Calculated properties

CoLiO7P2 (P21); r2SCAN+U; ρ: 3.13 g cm⁻³; formation energy with respect to competing phases: 6 meV/atom
Ca23HfO32Sn4 (Amm2); r2SCANh; calculated band-gap energy: 2.35 eV
FeAuB (Cmcm), (001) surface, slab: large; r2SCAN meta-GGA; E_ads(F) from r2SCAN: -1.10 eV
KO2Sc (R-3m), (10-14) face; r2SCAN+rVV10; ionisation energy I at the semilocal level: 4.36 eV; depth of the conduction band minimum below the vacuum level in semilocal DFT: 0.20 eV